Computed values

Crystal	System	Theory	Average length of the bonds undergoing the stretching vibration [Å]
α-cristobalite SiO2(101) with 4.9 single silanols per nm²	band of the Si-O stretch of OH bonded to Si (mixed with the bend of OH bonded to Si; motion of the slab's own bonds; 9 modes per cell) at the reacting site before the step O-H* + Hf(OiPr)4 → O-Hf(OiPr)3* + iPrOH, 1.6 nm² cell	rev-vdW-DF2	1.645